## OH-terminated α-cristobalite SiO2(101) with 4.9 single Si-OH groups per nm², band of the Hf-O stretch of O bonded to Hf and Si (mixed with the symmetric Si-Cl stretch of Cl bonded to Si; skeletal bend at Si bonded to three Cl and O; one mode per cell) at the reacting site after the step Hf-O-H* + SiCl4 → Hf-O-SiCl3* + HCl (earlier: HfCl4 binds at O-H and loses Cl as HCl, then H2O replaces the grafted group's Cl with OH, releasing HCl (three times)), A_cell = 1.6 nm²
r2SCAN+rVV10 results
remark: the product may have lower forms
mean length of the bonds involved in the stretch: 1.968 Å
longitudinal Cartesian force constant between the bonded atoms: 16.9 eV/Å²
relative contribution of the named vibration to the band: 40 %